Formula; System; Functional; ¹³C isotropic hyperfine parameter a_iso [MHz]; b(¹³C) (where A∥ = a + 2b) [MHz]; Spin-up minus spin-down electron count in the atom's Voronoi cell [electrons]
4H-CSi; silicon-vacancy pair (Si_C–V_C), 4H polytype, charge +1, spin 1/2, on the quasi-cubic site of C and the quasi-cubic site of C, about C1 symmetry, nucleus: C with 4 Si at 1.86 to 1.90 Å, 3.78 Å from the atom with the most spin; PBEsol on HSE06 geometries; 17.7; 5.01; 0.046